DFT results

| crystal | system | method | remark | ¹⁷O C$_Q$ [MHz] |
|---|---|---|---|---|
| baddeleyite-type HfO$_2$ | complex of a Lu substitutional on Hf and a Ta substitutional on Hf, charge +1, spin 1/2, about C1 symmetry, nucleus: O with 3 Hf at 2.06 to 2.16 Å, 2.65 Å from the atom with the most spin | PBEsol on HSE06 geometries | the sign means little, as η is near 1 | -1.15 |